Compound & Symmetry & System & Theory & Result \\
\hline
Hf3Cu4Ge2 & P-62m & neutral C interstitial, 27-atom cell & LAK & density of states N(E) averaged over approximately E$_F$ ± 0.4 eV 0.264 states/eV per atom \\
Fe$_3$Pt$_6$Ni$_2$Ag & C2/m, #12 & - & DFT (PBE) & ρ$_{calc}$ 15.11 g/cc; ⟨d$_{NN}$⟩ 2.652 Å; unit-cell edge length a 9.328 Å; lattice constant b 5.536 Å; cell parameter along the c axis 6.658 Å; angle between the a and c axes of the conventional cell 92.42 degrees \\